Calculated properties

With DD-RSH-CAM, we obtain for an interstitial Ru atom in GaAl7N8 in Cm (ordered alloy) a nearest-neighbour distance dNN of Ru (neighbour: N), charge +3 of 2.01 Å, a nearest-neighbour distance dNN of Ru (neighbour: N), charge +2 of 2.14 Å, a nearest-neighbour distance dNN of Ru (neighbour: N), charge +1 of 2.15 Å, a nearest-neighbour distance dNN of Ru (neighbour: N), charge 0 of 2.03 Å, a nearest-neighbour distance dNN of Ru (neighbour: N), charge -1 of 2.01 Å and a nearest-neighbour distance dNN of Ru (neighbour: N), charge -2 of 2.07 Å.